Relaxed structures from a DFT study of N on O's site next to Na on Zn's site in ZnO (P63mc)

They can include metastable forms, forms that only their symmetry keeps from distorting, and reference structures, such as a clean host or a free molecule. Many lattices were held, and may come from another functional. Learned potentials proposed many of the starting structures, and made any amorphous part.

A supercell with the defect (1 N, 1 Na, 35 O and 35 Zn atoms, charge +4), relaxed in r2SCAN:
72
Lattice="1.6177 -8.4059 -5.2115 -1.6177 8.4059 -5.2115 9.7063 0 -5.2115" pbc="T T T"
O 8.124 -0.947 -13.674
Zn 8.045 0.932 -13.068
Zn 9.757 -1.862 -13.039
O 8.073 -4.663 -11.107
O 6.576 -1.907 -11.119
O 8.018 0.93 -11.1
O 6.503 3.82 -11.092
O 9.754 -1.924 -11.007
O 4.783 0.893 -11.036
Zn 9.712 -3.823 -10.517
Zn 8.186 -0.92 -10.528
Zn 6.494 1.966 -10.481
Zn 6.508 -3.735 -10.418
Zn 8.125 4.565 -10.375
Zn 4.906 4.767 -10.437
Zn 5.48 -0.7 -10.257
Zn 3.615 2.184 -10.256
Na 2.807 -0.599 -10.02
O 9.714 -3.788 -8.507
O 6.474 -3.715 -8.463
O 4.82 -0.943 -8.487
O 8.066 -0.904 -8.51
O -0.022 1.845 -8.472
O 3.197 1.839 -8.451
O 6.391 1.864 -8.531
O 4.831 4.643 -8.489
O 8.076 4.683 -8.459
O 8.043 -6.534 -8.431
O 3.237 -3.745 -8.449
Zn 9.693 -1.903 -8.397
O 1.619 4.616 -8.422
O 1.707 -0.937 -8.122
Zn 8.081 -4.659 -7.858
Zn 8.004 0.959 -7.857
Zn 6.449 3.724 -7.853
Zn 4.893 6.495 -7.869
Zn 6.448 -7.482 -7.823
Zn 1.592 -4.667 -7.827
Zn 4.89 -4.663 -7.846
Zn 6.492 -1.878 -7.827
Zn 4.835 0.931 -7.777
Zn 1.561 0.952 -7.763
Zn -0.013 3.711 -7.843
Zn 3.249 3.736 -7.788
Zn 3.29 -1.952 -7.663
O 2.595 -8.196 -5.858
O 1.666 -4.73 -5.872
O 4.907 -4.6 -5.886
O 6.545 -1.814 -5.876
O 7.937 1.029 -5.899
O -0.008 3.708 -5.874
O 4.823 0.923 -5.84
O 1.598 1.014 -5.767
O 3.27 3.747 -5.833
O -0.639 6.489 -5.769
O 3.339 -1.927 -5.691
N -1.303 7.544 -5.738
Zn 1.681 -0.909 -5.465
Zn 1.383 -6.486 -5.172
Zn 3.245 -3.835 -5.204
Zn 4.943 -0.903 -5.208
Zn 7.961 -0.753 -5.163
Zn -0.096 1.832 -5.244
Zn 3.27 1.865 -5.201
Zn 6.364 1.938 -5.186
Zn 1.616 4.263 -5.095
O 1.626 -0.938 -3.349
O -0.069 1.88 -3.254
O 4.889 -0.936 -3.206
O 3.211 1.865 -3.198
Zn 3.253 -1.897 -3.136
Zn 1.561 0.933 -2.999

A supercell with the defect (1 N, 1 Na, 35 O and 35 Zn atoms, charge +4), relaxed in HSE06:
72
Lattice="1.6177 -8.4059 -5.2115 -1.6177 8.4059 -5.2115 9.7063 0 -5.2115" pbc="T T T"
O 8.119 -0.946 -13.669
Zn 8.046 0.933 -13.064
Zn 9.75 -1.863 -13.038
O 8.07 -4.663 -11.104
O 6.56 -1.904 -11.114
O 8.02 0.927 -11.096
O 6.502 3.817 -11.09
O 9.745 -1.923 -11.002
O 4.787 0.895 -11.038
Zn 9.71 -3.823 -10.517
Zn 8.174 -0.925 -10.532
Zn 6.499 1.965 -10.481
Zn 6.505 -3.734 -10.418
Zn 8.126 4.549 -10.367
Zn 4.905 4.765 -10.438
Zn 5.465 -0.699 -10.255
Zn 3.616 2.176 -10.256
Na 2.803 -0.595 -9.991
O 9.713 -3.784 -8.508
O 6.476 -3.719 -8.462
O 4.822 -0.947 -8.484
O 8.065 -0.907 -8.514
O -0.021 1.849 -8.463
O 3.2 1.842 -8.451
O 6.396 1.863 -8.531
O 4.832 4.646 -8.489
O 8.079 4.681 -8.455
O 8.046 -6.535 -8.434
O 3.239 -3.748 -8.446
Zn 9.695 -1.899 -8.415
O 1.618 4.623 -8.426
O 1.706 -0.936 -8.093
Zn 8.085 -4.66 -7.859
Zn 8.013 0.957 -7.861
Zn 6.447 3.724 -7.852
Zn 4.885 6.496 -7.866
Zn 6.45 -7.482 -7.83
Zn 1.594 -4.673 -7.821
Zn 4.893 -4.667 -7.842
Zn 6.499 -1.884 -7.826
Zn 4.839 0.932 -7.779
Zn 1.565 0.96 -7.757
Zn -0.013 3.72 -7.845
Zn 3.247 3.745 -7.791
Zn 3.293 -1.957 -7.661
O 1.663 -4.734 -5.867
O 4.907 -4.608 -5.881
O 6.543 -1.816 -5.875
O 7.946 1.026 -5.899
O -0.006 3.71 -5.873
O 2.599 -8.206 -5.835
O 4.83 0.922 -5.843
O 1.603 1.016 -5.759
O 3.264 3.751 -5.835
O -0.638 6.499 -5.768
O 3.336 -1.929 -5.689
N -1.287 7.546 -5.718
Zn 1.675 -0.912 -5.485
Zn -0.096 1.833 -5.253
Zn 1.383 -6.486 -5.162
Zn 3.246 -3.838 -5.207
Zn 4.941 -0.904 -5.214
Zn 7.946 -0.745 -5.154
Zn 3.28 1.87 -5.213
Zn 6.371 1.936 -5.191
Zn 1.615 4.262 -5.089
O 1.623 -0.935 -3.362
O -0.065 1.882 -3.262
Zn 3.247 -1.891 -3.156
O 4.885 -0.936 -3.211
O 3.217 1.867 -3.208
Zn 1.567 0.936 -3.04

A supercell with the defect (1 N, 1 Na, 35 O and 35 Zn atoms, charge +4), relaxed in PBEsol:
72
Lattice="1.6177 -8.4059 -5.2115 -1.6177 8.4059 -5.2115 9.7063 0 -5.2115" pbc="T T T"
O 8.117 -0.943 -13.665
Zn 9.758 -1.855 -13.05
Zn 8.047 0.936 -13.064
O 8.07 -4.654 -11.101
O 6.573 -1.902 -11.11
O 8.022 0.931 -11.096
O 6.5 3.818 -11.09
O 9.755 -1.921 -11.022
O 4.794 0.897 -11.039
Zn 9.712 -3.817 -10.513
Zn 8.191 -0.921 -10.523
Zn 6.504 1.97 -10.471
Zn 6.505 -3.729 -10.409
Zn 8.123 4.563 -10.373
Zn 4.906 4.765 -10.426
Zn 5.504 -0.678 -10.232
Zn 3.641 2.186 -10.234
Na 2.801 -0.66 -10.102
O 9.715 -3.791 -8.505
O 6.474 -3.717 -8.456
O 4.835 -0.937 -8.468
O 8.072 -0.904 -8.505
O -0.019 1.846 -8.468
O 6.398 1.869 -8.522
O 4.834 4.652 -8.478
O 8.076 4.684 -8.457
O 8.045 -6.531 -8.428
O 3.239 -3.749 -8.435
Zn 9.697 -1.907 -8.395
O 3.208 1.852 -8.431
O 1.618 4.617 -8.429
O 1.708 -0.941 -8.166
Zn 8.082 -4.659 -7.853
Zn 8.008 0.959 -7.853
Zn 4.888 6.503 -7.859
Zn 6.451 -7.479 -7.824
Zn 1.588 -4.667 -7.822
Zn 4.893 -4.668 -7.835
Zn 6.5 -1.882 -7.819
Zn 1.572 0.942 -7.783
Zn 4.841 0.936 -7.768
Zn -0.009 3.711 -7.843
Zn 3.249 3.748 -7.783
Zn 6.451 3.729 -7.845
Zn 3.288 -1.942 -7.675
O 1.661 -4.731 -5.869
O 4.911 -4.606 -5.877
O 6.539 -1.819 -5.869
O 7.92 1.034 -5.899
O -0.006 3.709 -5.875
O 2.548 -8.211 -5.85
O 4.822 0.927 -5.834
O 1.6 1.008 -5.783
O 3.271 3.751 -5.829
O -0.702 6.467 -5.795
O 3.335 -1.927 -5.702
N -1.36 7.535 -5.734
Zn 1.678 -0.911 -5.462
Zn 1.363 -6.483 -5.164
Zn 3.245 -3.838 -5.211
Zn 4.941 -0.901 -5.211
Zn 7.949 -0.75 -5.154
Zn -0.091 1.831 -5.249
Zn 3.266 1.866 -5.207
Zn 6.357 1.947 -5.18
Zn 1.617 4.234 -5.073
O 1.626 -0.937 -3.349
O -0.069 1.882 -3.257
Zn 3.256 -1.898 -3.16
O 4.888 -0.932 -3.208
O 3.214 1.866 -3.203
Zn 1.562 0.937 -3.023

A supercell with the defect (1 N, 1 Na, 35 O and 35 Zn atoms, charge +4), relaxed in RPBE:
72
Lattice="1.6177 -8.4059 -5.2115 -1.6177 8.4059 -5.2115 9.7063 0 -5.2115" pbc="T T T"
O 8.14 -0.956 -13.68
Zn 9.788 -1.852 -13.054
Zn 8.044 0.921 -13.068
O 8.086 -4.668 -11.108
O 6.611 -1.918 -11.124
O 7.995 0.928 -11.091
O 6.481 3.823 -11.106
O 9.802 -1.918 -11.027
O 4.722 0.857 -11.04
Zn 9.728 -3.818 -10.519
Zn 8.231 -0.928 -10.519
Zn 6.447 1.966 -10.498
Zn 6.519 -3.738 -10.411
Zn 8.1 4.581 -10.388
Zn 4.876 4.754 -10.444
Zn 3.538 2.157 -10.275
Zn 5.541 -0.689 -10.25
Na 2.905 -0.69 -10.14
O 9.712 -3.794 -8.504
O 3.224 -3.703 -8.482
O 6.463 -3.713 -8.457
O 4.823 -0.947 -8.492
O 8.074 -0.909 -8.494
O -0.023 1.829 -8.484
O 6.366 1.854 -8.54
O 4.824 4.636 -8.493
O 8.06 4.688 -8.469
O 8.039 -6.544 -8.429
O 3.174 1.836 -8.447
O 1.609 4.625 -8.373
Zn 9.695 -1.913 -8.33
O 1.715 -0.95 -8.287
Zn 8.069 -4.664 -7.871
Zn 4.855 -4.638 -7.857
Zn 7.986 0.965 -7.866
Zn 6.446 3.714 -7.859
Zn 4.914 6.486 -7.875
Zn 6.435 -7.472 -7.822
Zn 1.596 -4.639 -7.842
Zn 6.482 -1.874 -7.816
Zn 1.554 0.901 -7.788
Zn 4.808 0.921 -7.771
Zn -0.023 3.681 -7.844
Zn 3.253 3.718 -7.787
Zn 3.268 -1.919 -7.659
O 2.66 -8.176 -5.863
O 1.69 -4.721 -5.881
O 4.869 -4.602 -5.891
O 6.555 -1.813 -5.862
O 7.949 1.02 -5.905
O -0.027 3.714 -5.877
O 4.803 0.927 -5.825
O 1.582 1.01 -5.789
O 3.27 3.767 -5.829
O -0.587 6.486 -5.829
N -1.25 7.554 -5.751
O 3.346 -1.906 -5.694
Zn 1.702 -0.891 -5.378
Zn 1.408 -6.484 -5.192
Zn 3.237 -3.799 -5.162
Zn 4.954 -0.899 -5.17
Zn 8.013 -0.774 -5.177
Zn -0.107 1.835 -5.235
Zn 3.241 1.879 -5.189
Zn 6.367 1.926 -5.188
Zn 1.604 4.326 -5.139
O 1.633 -0.929 -3.287
O 4.891 -0.943 -3.16
O -0.08 1.893 -3.24
O 3.194 1.877 -3.178
Zn 3.257 -1.893 -3.01
Zn 1.545 0.953 -2.919
